DFT results

Q: What does r2SCAN+rVV10 give for the PdPtSi2 (010) surface (P21/m) (film thickness 7.1 Å) (remark: doubtful: it includes the strain energy of another functional's geometry)?
A: The E_surf is 1.80 J m-2.

Q: What does optPBE-vdW give for the Ir3Y (100) surface (C2/m) (film thickness 8.6 Å) (remark: doubtful: it includes the strain energy of another functional's geometry)?
A: The E_surf is 2.02 J m-2.

Q: What does HSE give for the BiSnAuNi (11-20) surface (P3m1) (film thickness 8.4 Å) (remark: doubtful: it includes the strain energy of another functional's geometry)?
A: The E_surf is 0.79 J m-2.

Q: What does LAK give for the ordered AgCl0.5Br0.5 (010) surface (Fmm2) (film thickness 11.8 Å) (remark: doubtful: it includes the strain energy of another functional's geometry)?
A: The E_surf is 0.13 J m-2.

Task: estimate the MACE-MPA-0 (machine-learned potential) result for the HfGe2 (110) surface (Cmcm) (film thickness 14.7 Å).
Answer: E_surf 1.57 J m-2

Task: estimate the r2SCAN+SOC result for the Zn5Hf4Sc (110) surface (P4/mmm) (film thickness 9.2 Å) (remark: doubtful: it includes the strain energy of another functional's geometry).
Answer: E_surf 1.82 J m-2

Q: What does r2SCAN+rVV10 give for the (001) surface of Ti2Au (I4/mmm) (16.7 Å film) (remark: doubtful: it includes the strain energy of another functional's geometry)?
A: The E_surf is 3.15 J m-2.

Q: What does r²SCAN give for the CrTi2HfC4 (010) surface (C2/m) (film thickness 4.6 Å)?
A: The E_surf is 3.46 J m-2.

Task: estimate the r²SCAN result for the Al2CuNi3Hf2 (11-20) surface (P3m1) (film thickness 6.1 Å).
Answer: E_surf 2.25 J m-2

Task: estimate the HSE result for the rock-salt InSe (001) surface (Fm-3m) (film thickness 11.6 Å) (remark: doubtful: it includes the strain energy of another functional's geometry).
Answer: E_surf 0.19 J m-2

Q: What does r2SCAN+D3(BJ) give for the ordered MgZr0.5Ti0.5 (110) surface (P4mm) (film thickness 6.3 Å)?
A: The E_surf is 1.60 J m-2.

Q: What does r²SCAN give for the IrTiSc (10-10) surface (P-62m) (film thickness 15.0 Å)?
A: The E_surf is 2.10 J m-2.